Computed values

crystal	space group	theory	Eg (PBE-1/2) [eV]
BaAc₂O₄	No. 194	PBE-1/2	5.32